DFT results

With HSE06, we obtain for a (010) thin film of magnesium copper nickel germanide (Mg2CuNiGe2) (~12 Å thick ({001} of the parent tetragonal lattice), outermost Mg replaced by In) a work function of 4.4 eV.
With r2SCAN, we obtain for the (10-10) surface of Zr3MnAl3Si2 (P-62m) (5.7 Å film) a density of states within about 0.2 eV of the Fermi level of 0.574 states/eV per atom.
With r2SCAN, we obtain for the (100) facet of rubidium silver indium chloride (RbAgInCl6) (C2, #5) (13.8 Å thick film) a mean distance to the nearest neighbour of 2.534 Å, a distance between the film's outermost nuclei of 13.55 Å and a shortest distance between two atoms of 2.345 Å.
Calculations on the (001) facet of lithium copper titanium sulfide (Li2Cu2TiS4) (I-42m, #121) (5.6 Å thick film) with HSE06 yield a computed band gap of 2.8 eV.
With r²SCAN+D3(BJ), we obtain for zirconium sulfide (ZrS2) (R-3m, #166) a formation energy of -1.9 eV per atom. As measured, ZrS2 (P-3m1) has a formation enthalpy of -135.3 kcal/mol (298 K).
Calculations on In3AlZn2Si2N8 (C2, #5) with HSE06 yield a volume of 12 Å³ per atom.
Calculations on V_Ti⁰ in TiBr2I (Ama2, #40) (relative to the pure elements, supercell of 32 atoms) with r²SCAN+D3(BJ) (remark: doubtful: it includes the strain energy of another functional's geometry) yield a formation energy of 2.4 eV.
Calculations on Cs2CdSbH (P21/m) with AM05 yield a volume of 38 Å³ per atom.
With PBEsol, we obtain for intermetallic Ti3RhCo8 (P2/m, #10) an elastic Debye temperature of 532.7 K.
Calculations on Bi2SSeCl2 (P3m1, #156) with HSE06+D3 yield a lattice constant a of 4.062 Å and a lattice constant c of 12.45 Å.
Calculations on an intermetallic Nb2VAu(110) slab (P4/mmm, #123) (11.4 Å thick film) with LDA yield a computed band gap of 0.0 eV.
With r2SCAN, we obtain for Hg_In (6-fold site) in magnesium tin indium sulfide (MgSnIn4S8) (R3m, #160) (substituted fraction x = 1/8) a lattice constant a of 7.794 Å, a lattice constant c of 18.86 Å, a mean distance from the doped site to its 6 nearest neighbours of 2.720 Å and a change in volume per atom of -0.629 %.
Calculations on TaHfSe2Te2 (Cm, #8) with HSE06+D3(BJ) (remark: doubtful: it includes the strain energy of another functional's geometry) yield a formation energy of -0.9 eV per atom.
Calculations on Sb_As in In5N2PAs2 (Cm, #8) (substituted fraction x = 1/6) with AM05 yield a density of states within about 0.4 eV of the Fermi level of 0.059 states/eV per atom.
Calculations on intermetallic Mg4NiCu2 (R-3m, #166) with r2SCAN yield a formation energy of 0.0 eV per atom.
With PBEsol, we obtain for V_S⁰ (2-fold site) in bismuth sulfide (Bi2S3) (P-1, #2) (bismuth-rich, 30 atoms/cell) a formation energy of 0.8 eV.